Formula & Symmetry & Case & Functional & Remark & Result \\
\hline
loss of the cyclic C(CH₂CH₃)CCHCHCH ligand from adsorbed Ru(cyclo-C(CH₂CH₃)CCHCHCH) to the Ru(10-15) surface, leaving Ru* & - & - & optB88-vdW//rev-vdW-DF2 & this method puts whole depositions too far uphill & reaction energy (each species adsorbed separately) 0.11 eV \\
InGaZnO₄ in a low-density amorphous state at 5.24 g/cm³ & - & In atom (with a share of the trapped electrons; neighbours O at 2.11, 2.20 and 2.37 Å; nearest metal Zn at 2.81 Å; 2.67 Å from the defect) at an O vacancy holding one H (charge -1; as H on metal; the missing O was bonded to 1 In, 1 Ga and 1 Zn; nearest metals Zn at 1.6 Å, Ga at 2.1 Å, In at 2.7 Å, In at 3.6 Å and In at 3.7 Å) & r2SCAN & a learned potential made the glass; metals trap two of the electrons, and in HSE06 such forms are almost never as stable as charge +1; includes a lasting rearrangement of the glass & gain of s electrons in the atom's sphere (relative to the same atom without the defect) 0.24 \\
adlayer of TaCp on Al-terminated Al3Ta(110) & - & surface cell area 1.86 nm² & optB88-vdW//rev-vdW-DF2 & not checked against measurements & mean formation energy per adsorbate (0.5 per nm², against Ta(s), CH4(g) and H2(g)) 4.95 eV; mean formation energy per adsorbate (1.1 per nm², against Ta(s), CH4(g) and H2(g)) 4.56 eV; mean formation energy per adsorbate (2.7 per nm², against Ta(s), CH4(g) and H2(g)) 4.72 eV; mean formation energy per adsorbate (4.3 per nm², against Ta(s), CH4(g) and H2(g)) 5.15 eV \\
orthorhombic CaZn₂ & Imma & r2SCAN-relaxed structure, a < b < c & LAK & - & product ρλ of resistivity and mean free path (constant mean free path, along a) 13.9 ×10⁻¹⁶ Ω m²; product ρλ of resistivity and mean free path (constant mean free path, along b) 16.7 ×10⁻¹⁶ Ω m²; product ρλ of resistivity and mean free path (constant mean free path, along c) 14.9 ×10⁻¹⁶ Ω m²; product ρλ of resistivity and mean free path (constant mean free path, from the conductivity's mean over directions) 15.0 ×10⁻¹⁶ Ω m² \\
α-quartz SiO2(10-10) with 7.6 vicinal silanols per nm² & - & reaction O-H* + SiMe3(NMe2) → O-SiMe3* + HNMe2 (first ligand exchange), 1.31 nm² cell & HSE06-D3(BJ)//r²SCAN+rVV10 & not checked against measurements; other bonds change too & reaction energy (from the separated reactants to the separated products) -0.83 eV; reaction energy (from the separated reactants to the adsorbed products, before desorption) -1.83 eV; desorption energy of the gaseous product 1.00 eV \\
2H-WS₂ & P6₃/mmc & interstitial Al atom (Alᵢ) & r²SCAN+rVV10 & - & distance from the Al atom to its nearest neighbour, S (charge +1) 2.44 Å \\
Y + Re system (two neutral atoms in free space) & - & in the lowest electronic state located & scalar-relativistic r²SCAN & - & energy of the next electron configuration found above the lowest (0.35 Å apart) 0.19 eV; energy of the next electron configuration found above the lowest (0.4 Å apart) 0.12 eV; energy of the next electron configuration found above the lowest (1.5 Å apart) 1 eV; energy of the next electron configuration found above the lowest (1.6 Å apart) 0.28 eV; energy of the next electron configuration found above the lowest (1.8 Å apart) 0.88 eV; energy of the next electron configuration found above the lowest (2 Å apart) 0.14 eV \\
GaMe3 adsorbed on aminated monoclinic HfO2(001), with 3.8 bridging NH2 and 3.8 bridging OH per nm² & - & 0.95 intact molecules per nm² & r²SCAN+rVV10 & the surface is metastable, as it has a lower form & net Bader charge on the adsorbate -0.06 e; vacuum level shift on adsorption 0.67 eV \\
Hf₀.₅Zr₀.₅O₂ with the monoclinic P21/c structure, Nd acceptors on 18.8% of the cation sublattice, O-site vacancies (4.69%) providing charge compensation & - & stress-free, Hf₁₃Zr₁₃Nd₆O₆₁ SQS supercell, one configuration & PBEsol & not checked against measurements; a more distorted form of the stress-free monoclinic phase is lower & shortest edge of the pseudocubic cell 5.220 Å; middle edge of the pseudocubic cell 5.235 Å; longest edge of the pseudocubic cell 5.352 Å \\
gas-phase ion-pair dissociation e⁻ + N₂H → N₂⁺ + H⁻ + e⁻ & - & parent molecule: diazenyl radical & ωB97M-V//ωB97X-D3(BJ) & not checked against measurements; unsure, as CCSD(T) disagrees; the neutral has a lower form & thermochemical threshold energy at 0 K 14.90 eV \\
gaseous TaF(NH2)⁻ & - & anion of: amidofluorotantalum & ωB97M-V//ωB97X-D3(BJ) & a ground state's spin is unsure & ground-state spin multiplicity 3 \\
gaseous SeI3 & - & name: selenium triiodide & CCSD(T)//ωB97X-D3(BJ) & not checked against measurements & vertical ionization energy 7.95 eV; adiabatic ionization energy 7.50 eV; adiabatic electron affinity 3.81 eV \\
reaction SiH₃(a) → SiH₂(a) + H(a) on PtSi(011), Si termination, b < a < c axis convention & - & - & r²SCAN+rVV10//rev-vdW-DF2 & not checked against measurements & reaction energy (each species adsorbed separately) -0.41 eV \\
AlN(10-10), with one NH2 on each top Al and one H on each top N & - & band of the antisymmetric N-H stretch of weakly hydrogen-bonded NH2 bonded to Al (6 modes per cell) at the reacting site before the step N-H* + HfCl4 → N-HfCl3* + HCl, 0.9 nm² cell & HSE06-D3(BJ) & not checked against measurements & infrared intensity (per cell, field normal to the surface) 4.1 km/mol \\
amorphous In-Ga-Zn oxide (In:Ga:Zn = 1:3:2) & - & H atom (neighbours Ga at 1.60 Å (which has 3 O); nearest O at 2.59 and 2.65 Å) at an O vacancy holding one H (charge +1; as H on metal; the missing O was bonded to 1 In and 3 Ga; nearest metals Ga at 1.6 Å, Ga at 2.3 Å, In at 2.4 Å, Ga at 2.5 Å and Ga at 3.1 Å) & r2SCAN & such values missed their lab check, which had only other elements; a learned potential made the glass & quadrupole coupling C_Q of ²H 0.069 MHz; field-gradient asymmetry η 0.02 \\
reaction Ti(HBr)N* → TiN* + HBr* on N/Ti-terminated TiN(100) & - & - & RPBE//rev-vdW-DF2 & freeing the products takes more than this barrier; only an estimate, as no saddle converged; a reactant or product has no intact minimum & activation barrier from the adsorbed reactant 0.29 eV \\
acid hydrolysis of the Si–N bond in the silicon nitride cluster model Si(NHSiH₃)(OH)₂-NHSiH₃ by H₃O⁺ in aqueous solution & - & 3 additional explicit H₂O, etchant at 1 mol L⁻¹, associative reaction path & ωB97M-V/SMD//B3LYP-D4 & this method missed its lab check & Gibbs energy of the reactant complex relative to the separated reactants (25 °C) 23.1 kJ/mol; Gibbs energy of the first transition state relative to the separated reactants (Si-O forms, 25 °C) 38.6 kJ/mol; Gibbs energy of the first intermediate relative to the separated reactants (adduct, 25 °C) 29.9 kJ/mol; Gibbs energy of the second intermediate relative to the separated reactants (adduct, 25 °C) 46.5 kJ/mol; Gibbs energy of the third intermediate relative to the separated reactants (adduct, 25 °C) -6.7 kJ/mol; Gibbs energy of the product complex relative to the separated reactants (25 °C) -27.1 kJ/mol \\
WF₆ + Si₂Cl₆ → W(SiCl₃)F₅ + SiCl₃F (silylation, gas phase) & - & - & ωB97X-D3(BJ) & - & W-F distance (reacting bond in the first reactant) 1.84 Å; W-F Mayer bond order (reacting bond in the first reactant) 1.09; Hirshfeld charge on the W in the first reactant 0.99 e; Si-Si distance (reacting bond in the second reactant) 2.31 Å; Si-Si Mayer bond order (reacting bond in the second reactant) 0.90; Hirshfeld charge on the Si at the reaction site in the second reactant 0.24 e \\
bare Mo(110) surface & - & surface Mo atom (bonded to H and 10 Mo, and to Si of the adsorbate; 0.1 Å above the adsorbate-free surface's top heavy atom; one of 3 alike) beside the adsorbed product of the step SiH3* → SiH2* + H* (earlier: SiH4 dissociates at its bond to H), adsorption density 0.89 nm⁻² & r²SCAN ΔSCF on r²SCAN+rVV10 geometries & its lab check passed, but had no case like this; the product may have lower forms & core-level Mo 3d5/2 binding energy (from the Fermi level, calibrated to one measured line) 227.71 eV; core-level Mo 3d5/2 binding-energy shift (relative to the substrate's own line) -0.18 eV; initial-state part of the Mo 3d5/2 shift (relative to the substrate's own line) -0.12 eV; final-state (screening) part of the Mo 3d5/2 shift (relative to the substrate's own line) -0.06 eV \\
corundum (Al₂O₃) & - & Os-on-Al substitution (OsAl), total magnetic moment 2 μB for q = +3 and 3 μB for q = +2 & DD-r²SCAN & such values missed their lab check & relaxation energy (charge +3, from the geometry of charge +2) 1.09 eV; Huang Rhys factor (charge +3, from the geometry of charge +2) 14; effective phonon energy (charge +3, along the +3/+2 configuration coordinate) 69 meV; relaxation energy (charge +2, from the geometry of charge +3) 1.22 eV; Huang Rhys factor (charge +2, from the geometry of charge +3) 15; effective phonon energy (charge +2, along the +3/+2 configuration coordinate) 71 meV \\
gaseous ZrCl2(OH)2 & - & name: dichlorodihydroxozirconium & ωB97X-D3(BJ) & - & zero-point energy 0.742 eV; lowest harmonic wavenumber 98 cm-1; highest harmonic wavenumber 4007 cm-1 \\
the gas-phase dissociation PtF5 → PtF4 + F & - & - & ωB97M-V//ωB97X-D3(BJ) & not checked against measurements & bond dissociation energy at 0 K 1.27 eV \\
AlHCl* → AlCl* + H* on Al/Sc-terminated Al₃Sc(111) & - & - & RPBE//rev-vdW-DF2 & - & activation barrier from the adsorbed reactant 0.35 eV \\
gaseous TeS2 & - & name: tellurium disulfide & ωB97M-V//ωB97X-D3(BJ) & - & change in the cation's energy on relaxing from the neutral's geometry (the cation is rearranged) -1.16 eV; change in the anion's energy on relaxing from the neutral's geometry -0.13 eV \\